SiOCH, modeled as methylated amorphous SiO₂ with 2.8 Si-CH₃ and 1.4 OH per nm², reaction tBuCOOH → O2CtBu* + H* (by O-H scission, opening one of the surface's Si-O bonds; tBuCOOH = pivalic acid), A = 1.45 nm², P = 10 Pa by transition-state theory on optB88-vdW//r²SCAN+rVV10 (remark: r2SCAN+rVV10 missed its lab check on sticking probabilities; one patch of a glass that a learned potential made; the slab may have a lower form; with estimated vibrations) → log10 of the forward rate constant from the adsorbed state (s⁻¹) at 250 °C 1.7